When an O vacancy with added F near the interface of amorphous SiO2 on amorphous InGaZnO4 (1.6 Å into the amorphous SiO2 from interface 1) is calculated with DFT (r2SCAN) (remark: one site in one model; a nearby site is lower; a lower state of another sort isn't counted; includes a wider rearrangement of the stack; not checked against measurements), the F binding energy at fixed charge state q = +1 (free-atom reference, positive = bound) is 7.89 eV.